First-principles data

- atomic O adsorbed on 4H-SiC(0001), with one OH on each top Si atom, θ = 1.02 nm⁻²: r2SCAN+rVV10 (remark: not checked against measurements; an idealized termination; at best metastable, as a reacted form is lower in r2SCAN+rVV10) adsorption energy (negative if bound) -0.46 eV, E_ads (vs. ½ O2) 2.37 eV